Computed values

Compound, Symmetry, Case, Functional, Remark, Result, expt.
trigonal Pd4Au3Ag2In3, "P-3m1, No. 164", at 3 GPa, vdW-DF-cx, -, density of states within about 0.4 eV of the Fermi level 0.329 states/eV per atom, -
rhombohedral ZrSiC2, "R3m, No. 160", (0001)-plane biaxial strain: +4.5%, PET-OMat-S (machine-learned potential), -, lowest optical phonon at the zone centre (negative if imaginary) 152.1 cm⁻¹, -
IrCu2Al, R3m, -, PET-OMat-S (machine-learned potential), -, shear modulus (Hill average) 35.21 GPa; Young's modulus (Hill average) 99.06 GPa; elastic constant C11 282.0 GPa; elastic constant C12 140.3 GPa; elastic constant C13 113.4 GPa; elastic constant C33 293.5 GPa, -
orthorhombic PtCoNi2B2, "Fmm2, No. 42", -, PBE, -, density of states within about 0.2 eV of the Fermi level 0.613 states/eV per atom; spin polarisation near the Fermi level -8.01 %; largest spin moment on one atom 0.858 μB, -
tetragonal CdHgCl4, "P-4m2, No. 115", -, GW (G0W0 from PBEsol), -, theoretical smallest direct gap 3.333 eV, -
CuPt-ordered GaAlAs2, "R3m, No. 160", -, PBE, -, volume 23.7 Å³ per atom, -
AlLuO3, P3m1, -, PBE, without LO-TO splitting, highest zone-center phonon frequency 767 cm⁻¹, -
CuPt-ordered Ga2PAs, -, -, rSCAN, -, volume 21.7 Å³ per atom, -
trigonal SrSnI2, "P-3m1, No. 164", -, SevenNet-l3i5 (machine-learned potential), -, bulk modulus 19 GPa, -
Ru2Ge3, P-4c2, -, PBEsol, -, formation energy -0.39 eV per atom, -
GeSi3, R3m, +3% biaxial strain in the (0001) plane, HSE06, -, theoretical band gap 1.00 eV, -
orthorhombic HfTi3O8, "Pmmm, No. 47", uniaxially strained by +1.6% along [010], r2SCAN, -, lattice constant a 3.016 Å; lattice constant b 6.678 Å; lattice constant c 6.604 Å; density 5.618 g/cm³; mean distance to the nearest neighbour 1.977 Å; shortest distance from Ti to its first shell of neighbours 1.950 Å, -
GeBiGaTe4, I-4m2, on the lattice of GeBiSbTe4, PBE, -, density of states within about 0.2 eV of the Fermi level 0.664 states/eV per atom, -
tetragonal La3FeAl2O9, "P4/mmm, No. 123", "uniaxial ε_[001] = +2%, ε⊥ = 0", PBEsol, -, net magnetic moment 0.17 μB per atom, -
tetragonal Sn2Si3Ge5, "I-4m2, No. 119", (100)-plane biaxial strain: +3%, LAK, -, volume 26.5 Å³ per atom, -
hexagonal RuIrGe, "P63/mmc, No. 194", -, PBEsol, -, formation energy 0.01 eV per atom, -
monoclinic SnSi2O6, "C2, No. 5", "uniaxial ε_[001] = +2%, ε⊥ = 0", MACE-MPA-0 (machine-learned potential), -, "energy relative to the unstrained cell 1.422 meV/atom; uniaxial stress, positive in tension 1.519 GPa", -
Tl2NiAlF7, Imma, -, PBE+U, -, lattice constant a 7.672 Å; lattice constant b 10.51 Å; lattice constant c 8.214 Å, -
monoclinic Pd4GeSi3, "Pm, No. 6", -, PET-OMat-S (machine-learned potential), without LO-TO splitting, highest zone-center phonon frequency 351 cm⁻¹, -
rhombohedral Bi3GaO6, "R3, No. 146", -, PBE, -, density 8.647 g/cm³; mean distance to the nearest neighbour 2.135 Å; lattice constant a 5.907 Å; lattice constant c 15.11 Å; mean distance from the Bi site to its 6 nearest neighbours 2.420 Å, -
trigonal Sr3MnGe5O14, "P321, No. 150", -, PBE+U, -, largest spin moment on one atom 4.610 μB, -
hexagonal NbWB4, "P-6m2, No. 187", -, PBEsol, -, density of states within about 0.4 eV of the Fermi level 0.239 states/eV per atom, -
hexagonal Sc2FeO3S, "P-6m2, No. 187", -, PET-OMat-S (machine-learned potential), doubtful: it relaxed to a cell whose proportions differ from the given one's by over 8%, elastic constant C44 8.01 GPa; Poisson's ratio (Hill average) 0.262, -
orthorhombic Fe3Pt4Ni5, "Pmmm, No. 47", -, PBEsol, -, formation energy -0.16 eV per atom, -
trigonal Ga4SeS3, "P3m1, No. 156", (0001)-plane biaxial strain: +1%, HSE06@PBE, -, theoretical smallest direct gap 1.978 eV, -
monoclinic HfTiNbVN4, "P2/m, No. 10", lattice parameters set to HfTiTaNbN4 values, PBE, -, density of states within about 0.2 eV of the Fermi level 0.477 states/eV per atom; spin polarisation near the Fermi level 11.16 %; largest spin moment on one atom 1.485 μB, -
trigonal Ti2S3Te, "P3m1, No. 156", -, PBE+D3(BJ), -, density 4.426 g/cm³; mean distance to the nearest neighbour 2.481 Å; lattice constant a 3.364 Å; lattice constant c 12.23 Å; mean distance from the Ti site to its 6 nearest neighbours 2.520 Å, -
CeIr2P2, P4/nmm, -, PBEsol, -, formation energy -1.08 eV per atom, -
rhombohedral LaCuNCl, "R3m, No. 160", at 3 GPa, HSEsol, -, theoretical band gap 3.18 eV, -
C15 ZrCr2, -, -, PBEsol, -, density 7.405 g/cm³; mean distance to the nearest neighbour 2.635 Å; lattice constant a 7.049 Å; mean distance from the Cr site to its 6 nearest neighbours 2.492 Å, a = 7.195 Å (C15); ZrCr2 (phase not stated): density 6.8 g/cm³
hexagonal TiMo2N3, "P63/mmc, No. 194", -, BLYP, doubtful: it includes the strain energy of another functional's geometry, energy relative to the P-3m1 order -2.326 meV/atom, -
orthorhombic perovskite BaTiO3, -, -, SevenNet-0+D3(BJ) (machine-learned potential), -, energy relative to the P63/mmc structure -9.74 meV/atom, -